DFT results

Crystal, Symmetry, Functional, Result
Y₅Ru₂Au, I4/mcm, r²SCAN, Vzz at the Ru nucleus -6.66 ×10²¹ V/m²; electric field gradient asymmetry η at the ruthenium nucleus 0.22; unsigned quadrupole coupling constant (QCC) of Ru 74.0 MHz; frequency of the uppermost Ru NQR line 22.0 MHz
ScFeB₄, Pbam, r²SCAN, B–B nearest-neighbor distance 1.68 Å; distance between the nearest iron and boron atoms 2.12 Å; distance between the nearest scandium and boron atoms 2.47 Å
Ba₃SrPd, Pm3̄m, r²SCAN, ε1 at 633 nm -8.3; imaginary part of the dielectric function at 633 nm 8.8
Ba₅Au₄Zn, P4/mmm, r²SCAN, shear modulus 14.8 GPa; Young's modulus 38.6 GPa; Poisson's ratio σ 0.31; theoretical density 7.96 g/cm³; B 33.2 GPa; elastic anisotropy index Aᵁ 0.04